corundum-type In₂O₃ (0001), t_film = 9.7 Å; HSE06@PBE; valence band maximum below the vacuum level: 7.7 eV [experiment: In2O3 (Ia-3): ionisation energy 8.15 eV]
Na3Cl2I [P-3m1], (11-20) surface, 8.5 Å film; HSE06; valence band maximum below the vacuum level: 6.4 eV
SnGe₂Se₂Te (112̄0) [#156], t_film = 4.2 Å; r²SCAN; valence band maximum below the vacuum level: 5.1 eV
hexagonal-diamond Ge (112̄0) [#194], H-terminated 8.0 Å slab; PBEsol; valence band maximum below the vacuum level: 4.6 eV
Ga₄GeS₈ (110) [#12], t_film = 3.5 Å; PBE+D3(BJ) (remark: doubtful: the cells may differ in a second way, such as a distortion that only some of them made, so their differences needn't come from the stated change); valence band maximum below the vacuum level: 6.2 eV
AlGa₅N₆ (101̄0) [#157], t_film = 4.8 Å; HSE06@PBE; valence band maximum below the vacuum level: 6.4 eV
Sn3S2Se3Te, sheet; HSE06 (remark: doubtful); valence band maximum below the vacuum level: 5.8 eV
SnO [Pmn21], sheet, 1 layer; PBE+D3(BJ); valence band maximum below the vacuum level: 5.4 eV [experiment: SnO (P4/nmm): ionisation energy 4.65 eV (film, p-type, measured in air, photoelectron spectroscopy in air)]